DFT results

Formula & Space group & System & Theory & Remark & Harmonic gold–arsenic stretch constant for the 4 closest arsenic atoms [eV/Å²] \\
\hline
zinc-blende InAs & F4̄3m & substitutional Au on the In site, neutral defect with 2 unpaired electrons & DFT-PBEsol & from a small supercell, whose images affect the defect strongly; the host's gap nearly or wholly closes in this functional & 4.3 \\